Calculated properties

| Formula | Space group | System | Functional | Result | lab value |
|---|---|---|---|---|---|
| Cd6HfO8 | Fm-3m, cubic | - | DFT-PBEsol | lowest Γ-point phonon frequency excluding acoustic modes (imaginary reported as negative) 52.19 1/cm | - |
| La4Ga2Pb3Ge3 | C2, monoclinic | - | hybrid DFT (HSE06) | computed band gap E_g 0.0 eV | - |
| BaCuSbSe3 | P21/m, monoclinic | - | vdW-DF3-opt1 | computed lowest direct bandgap 0.552 eV | - |
| Cd2SnSiAs4 | I-42m, tetragonal | +1.2% axial strain in the [100] direction | DFT (LDA) | volume per atom 25 A^3/atom | - |
| Cs2KRhH6 | Fm-3m, cubic | - | DFT (LDA) | volume per atom 16 A^3/atom | - |
| K2NaLiZn2O4 | Cm | on the lattice of Rb2NaLiZn2O4 | DFT (r2SCAN) | static k value 14 | - |
| Hf2ZnN | P63/mmc, hexagonal | 1.5 GPa | r2SCAN+SOC | volume per atom 15 A^3/atom | - |
| MgCN2 | R-3m, rhombohedral | - | RPA@r2SCAN | ΔE_f -0.7 eV/atom | formation enthalpy -60.3 kcal/mol (298 K) |